DFT results

With DFT-PBEsol, we obtain for IrCS₄ (P2₁/c) (-1.5% uniaxial strain along [100]) an a of 6.833 angstrom, a unit-cell parameter b of 5.677 angstrom, a c-axis lattice parameter of 5.718 angstrom, a mass density of 5.304 g/cc, a mean distance to the closest neighbouring atom of 1.896 angstrom and a d_min(C–first shell) of 1.570 angstrom.